Simulation summary

compound	case	method	remark	result
interstitial H near the interface of SiO$_2$ on the polar faces of Al$_{0.25}$Ga$_{0.75}$N	1.5 Å into amorphous SiO$_2$ from interface 1 (metal-polar Al$_{0.25}$Ga$_{0.75}$N(0001)/SiO$_2$), bonded to 1 N at charge +1 and to 1 Al at charge -1	r²SCAN	one site in one model; its depth differs with its charge; the same calculation in HSE06 missed its lab check	defect transition level (+1/-1) above E$_V$ of Al$_{0.25}$Ga$_{0.75}$N 1.88 eV
Ga dangling-bond site backed by three N and substituted with Si, near the interface of Si$_3$N$_4$ on the polar orientations of Al$_{0.25}$Ga$_{0.75}$N	in the Al$_{0.25}$Ga$_{0.75}$N layer, 0.6 Å from its metal-polar (0001) boundary with Si$_3$N$_4$ (interface 1)	TASK	one site in one model; the same calculation in HSE06 missed its lab check	defect transition level (+1/0) above E$_V$ of Al$_{0.25}$Ga$_{0.75}$N 2.24 eV
N replacing O near the interface between an Al$_2$O$_3$ overlayer and Al$_{0.25}$Ga$_{0.75}$N(0001)	1.0 Å inside the amorphous Al$_2$O$_3$ from interface 1, where it meets the Ga face (0001) of Al$_{0.25}$Ga$_{0.75}$N, site with bonds to 2 Al and 1 Ga	TASK	one site in one model; the same calculation in HSE06 missed its lab check	defect transition level (0/-1) above E$_V$ of Al$_{0.25}$Ga$_{0.75}$N 1.84 eV